Simulation summary

DFT (r2SCAN) run on orthorhombic CdP2, substitutional Pb on the P site (PbP) (site 2 of 2), on 1 of 16 sublattice sites finished: substitution energy = 1.7 eV
WC run on trigonal Ba6Pt2Au(10-10) surface [No. 162], slab thickness = 6.8 Å (remark: doubtful: it includes the strain energy of another functional's geometry) finished: γ_surf = 0.7 J m-2